Computed values

## W<sub>2</sub>Co<sub>2</sub>Ni<sub>3</sub> in No. 65
PBEsol+DMFT results
largest paramagnetic-state d-shell local moment at long times: 0.775 Bohr magnetons
largest unscreened (instantaneous) d-shell local moment: 1.606 Bohr magnetons
quasiparticle mass enhancement factor m*/m<sub>b</sub>: 1.924